{"formula": "MnCu2Ga", "sg": "#123", "case": "substitutional lead on the gallium site (PbGa), 1 in 8", "xc": "r²SCAN+rVV10", "mean density of states in a window of roughly ±0.4 eV centred on EF [states/eV per atom]": 0.366, "spin polarization P close to the Fermi level [%]": -4.57, "total magnetization of the cell [Bohr magnetons]": 0.130, "largest local magnetic moment (spin contribution) [Bohr magnetons]": 3.681}